{"formula": "MgSeO4", "sg": "Pmn21", "xc": "BLYP", "remark": "doubtful: it includes the strain energy of another functional's geometry", "formation energy per atom [eV per atom]": -1.33, "measured": "MgSeO4 (phase not stated): formation enthalpy -971.32 kJ/mol (powder, 298.15 K, solution calorimetry)"}
{"formula": "HfTeSe", "sg": "No. 12", "case": "at 2 GPa", "xc": "r2SCAN+D3(BJ)", "calculated bandgap [eV]": 0.00}